Calculated properties

## otherwise hydrogen-covered silicon (110) face, band of the Si-H stretch of SiH bonded to three Si (2 modes per cell) at the reacting site before the step SiH2CH3* → SiH* + CH4(g) (at two bonded surface atoms (Si-SiH2CH3 and Si-H)), slab model with a cell area of 1.3 nm²
PBEsol results
remark: not checked against measurements; rough, from few k-points
infrared intensity (per cell, summed over both in-plane directions): 83 km/mol

## amorphous SiO2 with 4.1 OH per nm², band of the O-H stretch of OH bonded to Si (one mode per cell) at the reacting site after the step O-H* + SiH3(NiPr2) → O-SiH3* + HNiPr2, 1.5 nm² cell
r²SCAN+rVV10 results
remark: not checked against measurements; one small patch, and a learned potential made the glass; the product may have lower forms
infrared intensity (per cell, field normal to the surface): 5.0 km/mol